{"compound": "RbAuAl2Te4", "space_group": "P-1, #2", "method": "r2SCAN", "shear modulus of elasticity [GPa]": 3, "modulus of elasticity in tension [GPa]": 8}
{"compound": "alpha-boron trioxide", "method": "phonons at Γ and the response to a field (r2SCAN)", "static dielectric constant used in AMSET": 4.9, "effective POP energy [meV]": 74}
{"compound": "PtPb(20-21) slab", "space_group": "P63/mmc, #194", "method": "r2SCAN", "surface energy σ [J/m2]": 0.85}
{"compound": "Ca6CuSn2N", "space_group": "Fm-3m, #225", "system": "temperature: 600, doping: 19", "method": "r2SCAN with spin-orbit coupling", "conductivity effective mass m*c for 10¹⁹ cm⁻³ n-type doping at 600 K [m_0]": 0.47, "n-type PF_max (600 K, τ = 10 fs) [μW/(cm K²)]": 24.8, "maximum n-type power factor along the best axis at 600 K (τ = 10 fs) [μW/(cm K²)]": 24.8, "conductivity mass of holes (p = 10¹⁹ cm⁻³, T = 600 K) [m_0]": 0.83, "p-type power factor maximised over carrier concentration at 600 K for a 10 fs scattering time [μW/(cm K²)]": 86.8, "best-axis power factor S²σ at optimal hole doping at 600 K for a relaxation time of 10 fs [μW/(cm K²)]": 86.8}